- low-density amorphous InGaZnO₄ (5.53 g/cm³), In atom (bonded to 5 O and 1 H; to 5 O without the defect; 2.04 Å from the defect) at interstitial H (charge -1; as H on metal; nearest metals In at 1.9 Å, In at 2.0 Å, In at 3.6 Å, In at 3.7 Å and In at 3.7 Å): HSE06 on r²SCAN geometries (remark: such values missed their lab check, which had only other elements; a learned potential made the glass; usually not the lowest form at this charge) quadrupole coupling C_Q of ¹¹⁵In -216 MHz
- amorphous mixed oxide of indium, gallium and zinc in the atomic proportions 2:1:1, O atom (bonded to 1 In, 1 Ga and 1 Zn; 2.92 Å from the defect) at an O vacancy holding one H (charge -1; as H on metal; the missing O was bonded to 2 In and 2 Zn; nearest metals Zn at 1.5 Å, Zn at 2.1 Å, In at 2.5 Å, In at 2.5 Å and In at 2.9 Å): LAK on r²SCAN geometries (remark: such values missed their lab check; a learned potential made the glass; it may ionize in a larger cell; metals trap two of the electrons, and in HSE06 such forms are almost never as stable as charge +1; includes a lasting rearrangement of the glass) quadrupole coupling C_Q of ¹⁷O 4.16 MHz
- α-cristobalite SiO2(101) with 4.9 F per nm², Hf atom (bonded to 4 Cl, and to F of the surface) of intact adsorbed HfCl4, coverage 0.61 per nm²: PBEsol ΔSCF on r²SCAN+rVV10 geometries (remark: not checked against measurements; less sure for a transition metal in a compound) core-level Hf 4f7/2 binding-energy shift (relative to Hf bonded to 4 Cl in gaseous HfCl4) -0.64 eV
- reaction Mo(N(CH3)2)4* + H* → Mo(N(CH3)2)3* + HN(CH3)2* on Mo(321): harmonic transition-state theory on rev-vdW-DF2 (remark: this method missed its lab check on barriers; the barrier may be far too high, as the path may not begin at the reactant's lowest pose; only an estimate, as no saddle converged; further bonds break past the saddle) log10 of the forward rate constant in s⁻¹ (200 °C, per site at unit coverages) 3.6, log10 of the forward rate constant in s⁻¹ (300 °C, per site at unit coverages) 5.2, log10 of the forward rate constant in s⁻¹ (400 °C, per site at unit coverages) 6.3, log10 of the backward rate constant in s⁻¹ (300 °C, per site at unit coverages) -3.6
- amorphous HfO2 with 6.7 OH per nm², N atom (bonded to 2 C and Zr, and to Hf of the surface) of intact adsorbed ZrCp(NMe2)3, coverage 0.84 per nm²: r²SCAN ΔSCF on r²SCAN+rVV10 geometries (remark: its lab check passed, but had no case like this; one small patch, and a learned potential made the glass; a bond of the surface opens) core-level N 1s binding energy (from the vacuum level of the adsorbate-free surface, calibrated to one measured line) 402.56 eV
- the reaction RuF5(g) + 5/6 (CH3)3CNH2(g) → Ru(s) + 5/6 CH3CCH(g) + 5/6 HCN(g) + 5 HF(g): rev-vdW-DF2 (remark: this method missed its lab check, putting depositions too far uphill) electronic reaction energy 0.14 eV, reaction free energy with each gas at 1 bar (200 °C) -3.43 eV, reaction free energy with each gas at 1 bar (300 °C) -4.11 eV, reaction free energy with each gas at 1 bar (400 °C) -4.79 eV
- H-adsorbed Si(111) (θ = 5.2 H/nm², clean starting surface: 2×2 with adatoms and rest atoms), removal of one surface atom as SiH2(g), 1.53 nm^2 surface supercell: HSE06//r²SCAN+rVV10 (remark: not checked against measurements; a rebuilt layer, which a real surface needn't reach; an upper bound) removal energy (at the easiest site found, with any ligands taken from the surface) 5.12 eV
- Σ3 (111)[1-10] symmetric tilt CSL boundary in CsCl-type NiAl with Al substituted by S, solute concentration at the boundary of 1 atom/0.57 nm²: PBEsol (remark: not checked against measurements) Rice-Wang change in the work of separation per solute atom (negative if embrittling) (solute at its most stable site on either fracture surface) -2.11 eV